compound; space group; functional; highest plasma frequency of any direction [eV]; ratio of the middle to the lowest plasma frequency
LaGe; Pnma; r²SCAN+rVV10; 3.76; 1.0